Computed values

* HgGa2S4 [Aem2]: DFT (PBEsol) hole mass (harmonic mean over directions) 0.865 m_e, energy relative to the I-4 order 23.76 meV/atom
* CaSnCl4 [P4/nmm], P = 4 GPa: GLLB-SC hole mass (harmonic mean over directions) 1.453 m_e
* w-BN [P63mc]: DFT (PBE) hole mass (harmonic mean over directions) 0.693 m_e
* InGa3O6 [Cm], -1% axial strain in the [100] direction: vdW-DF2 (remark: doubtful) hole mass (harmonic mean over directions) 3.735 m_e
* MoS3, 2D form: GLLB-SC hole mass (harmonic mean over directions) 1.360 m_e
* Li2TaNbO6 [R-3], P = 8 GPa: RPBE (remark: doubtful: the k-points may have missed a band edge, or a crossing of bands) hole mass (harmonic mean over directions) 0.856 m_e
* Lu4Ti3O12 [R-3], under biaxial strain of -3% in the (0001) plane: optB88-vdW (remark: doubtful) hole mass (harmonic mean over directions) 1.758 m_e
* CrMoO6 [Pm]: rVV10 (remark: doubtful) hole mass (harmonic mean over directions) 1.732 m_e
* Hf3TiS8 [P-4m2]: WC hole mass (harmonic mean over directions) 0.271 m_e
* SrAl2ZrO6 [R32]: DFT (PBEsol) (remark: doubtful) hole mass (harmonic mean over directions) 1.905 m_e
* Sn3GeO8 [Immm]: DFT (r2SCAN) hole mass (harmonic mean over directions) 1.404 m_e
* NiZnTi2O6 [R3], uniaxial [1-100] strain of -3%, laterally clamped: DFT (PBEsol) (remark: doubtful) hole mass (harmonic mean over directions) 2.210 m_e
* LaScNb2O8 [I-4], -3% axial strain in the [001] direction: mBJ hole mass (harmonic mean over directions) 2.019 m_e
* 2H-WSSe [P63mc]: optB88-vdW hole mass (harmonic mean over directions) 0.799 m_e
* ScInN2 [R-3m], +3% uniaxial strain along [0001]: optB88-vdW hole mass (harmonic mean over directions) 0.444 m_e
* Pb2HfSnO6 [P4/mmm]: DFT (PBEsol) (remark: doubtful) hole mass (harmonic mean over directions) 1.691 m_e
* Zr2N2S [P63/mmc], -1.5% uniaxial strain along [1-100]: DFT-LDA hole mass (harmonic mean over directions) 0.449 m_e, energy relative to the unstrained cell 1.968 meV/atom, uniaxial stress, positive in tension -2.967 GPa
* Zn4SSeTe2 [Pm], at 1.5 GPa: DFT (PBE) (remark: doubtful) hole mass (harmonic mean over directions) 0.416 m_e
* CdZn2Te3 [Imm2]: DFT (PBE) hole mass (harmonic mean over directions) 0.164 m_e
* Pb2OF5 [C2/m], keeping the Sn2OF5 lattice: DFT-LDA (remark: doubtful) hole mass (harmonic mean over directions) 2.380 m_e
* PbSi7C8 [P3m1]: GFN1-xTB (tight binding) hole mass (harmonic mean over directions) 1.556 m_e
* Ga4AlP5 [R3m], +4.5% shear deformation between [11-20] and [1-100]: DFT (r2SCAN) hole mass (harmonic mean over directions) 0.261 m_e, energy relative to the unstrained cell 7.898 meV/atom, shear stress 2.774 GPa
* HfZr2SiO8 [Pmmm], P = 7.5 GPa: DFT (PBEsol) hole mass (harmonic mean over directions) 2.370 m_e
* Ge2Si [P3m1]: LAK hole mass (harmonic mean over directions) 0.141 m_e
* Cs2BaSi4 [Ima2]: r2SCAN+D4 (remark: doubtful) hole mass (harmonic mean over directions) 1.489 m_e
* AlCl3, 2D form, under an in-plane biaxial strain of +2%: DFT (r2SCAN) hole mass (harmonic mean over directions) 2.123 m_e, energy relative to the unstrained cell 4.765 meV/atom, mean in-plane stress, positive in tension 1.118 N/m
* Sc2InAl2N5 [I4/mmm]: DFT (PBEsol) (remark: doubtful) hole mass (harmonic mean over directions) 0.327 m_e
* BaSnCl4 [R-3m]: rev-vdW-DF2 (remark: doubtful) hole mass (harmonic mean over directions) 2.183 m_e
* PbSrTi2O6 [P4mm]: PBE+U hole mass (harmonic mean over directions) 1.496 m_e
* Sr2InNbO6 [Fm-3m]: DFT (r2SCAN) (remark: doubtful) hole mass (harmonic mean over directions) 1.309 m_e
* BaAl2TiO6 [R32]: DFT (PBE) hole mass (harmonic mean over directions) 1.036 m_e
* Hf2ZrTiO8 [Pmm2]: DFT (PBE) (remark: doubtful) hole mass (harmonic mean over directions) 1.242 m_e